| crystal | case | functional | remark | Arrhenius activation energy for reaction from the adsorbed state (250 °C) [eV] | log10(k/s⁻¹) from the adsorbed state at 250 °C | log10 of the backward rate constant (s⁻¹) at 250 °C | log10 of the reactive sticking coefficient at 250 °C |
|---|---|---|---|---|---|---|---|
| a-SiO2 slab with 4.1 surface OH per nm² | reaction O-H* + EtI → O-C2H5* + HI (EtI = iodoethane), surface cell area 1.45 nm², p = 10 Pa | transition-state theory on optB88-vdW//r²SCAN+rVV10 | r2SCAN+rVV10 missed its lab check on sticking probabilities; one patch of a glass that a learned potential made; the slab has a lower form | 1.92 | -5.6 | -0.2 | -14.0 |